Within r2SCAN+rVV10, CoSrB in P4/nmm is found to have an interband ε2 (0.5 eV) of 38, an interband ε2 (0.75 eV) of 22, an interband ε2 (1 eV) of 29, an interband ε2 (1.25 eV) of 16, an interband ε2 (1.5 eV) of 9.2 and an interband ε2 (2 eV) of 8.3.

Within r2SCAN+U+rVV10, CrPbTlCl6 in P312 is found to have an electron density of states mass of 4.9 m_e, an effective density of conduction states at 300 K of 2.7e+20 per cm³, a distance to the next conduction band of its spin of 0.02 eV, a hole mass of 2.7 m_e, a hole density of states mass of 2.7 m_e and an effective density of valence states at 300 K of 1.1e+20 per cm³.

Within r2SCAN+rVV10, C17H19Co in P21 is found to have a mean Bader basin volume (Co) of 11.1 Å³, a mean Bader basin volume (C) of 10.4 Å³ and a mean Bader basin volume (H) of 6.9 Å³.

Within r2SCAN+rVV10 shifted to the HSE06 gap, ZnBaOTe in P63mc is found to have a refractive index at 589 nm (across c) of 2.68 and a refractive index at 589 nm (along c) of 2.27.

Within DFT-r2SCAN, InNi3 in I4/mmm is found to have an absorption of a small sphere in water (400 to 700 nm) of 24 μm²/μm³ and an absorption of a small sphere in water (700 to 1350 nm) of 4.0 μm²/μm³.

Within r2SCAN+rVV10, Bi2TmTl3Se6 in C2/m (remark: 4f levels left out) is found to have an energy above hull of 2 meV/atom, a density of 8.00 g/cm³ and a formation energy with spin-orbit coupling of -0.797 eV/atom.

Within DFT-r2SCAN, In3Au2PtY2Gd in Amm2 is found to have a mean Bader charge (Gd) of 1.59 e, a mean Bader charge (Y) of 1.74 e, a mean Bader charge (Pt) of -1.63 e, a mean Bader charge (Au) of -1.77 e and a mean Bader charge (In) of 0.03 e.

Within DFT-r2SCAN, Sc2GeAs in R-3m is found to have a mean Bader basin volume (Sc) of 11.4 Å³, a mean Bader basin volume (Ge) of 30.8 Å³ and a mean Bader basin volume (As) of 29.2 Å³.

SrPtGe in P213 was studied in DFT-r2SCAN, where its wavelength (dip in reflectance) equals 540 nm and its reflectance (dip in reflectance) equals 44 %.

CdCaNa2Sb2 in Pmc21 was studied in r2SCAN+rVV10, where its nearest neighbours (Cd–Sb) equals 2.86 Å, its nearest neighbours (Na–Sb) equals 3.07 Å and its nearest neighbours (Ca–Sb) equals 3.16 Å.

Within DFT-r2SCAN, Fe2IrPt9 in P4/mmm is found to have a mean Bader charge (Fe) of 1.04 e, a mean Bader charge (Ir) of 0.14 e and a mean Bader charge (Pt) of -0.25 e.

Within DFT-r2SCAN, OsCsO4 in I41/a is found to have a field gradient Vzz (Cs) of -2.38 ×10²¹ V/m², a field gradient's asymmetry (Cs) of 0.00, a quadrupole coupling size (Cs) of 0.197 MHz, a highest NQR line (Cs) of 0.042 MHz, a field gradient Vzz (O) of 6.68 ×10²¹ V/m² and a field gradient's asymmetry (O) of 0.93.